When CmPd₂ in Fd3̄m is calculated with r2SCAN meta-GGA (remark: not the ground state), the heat of formation is -0.8 eV atom⁻¹.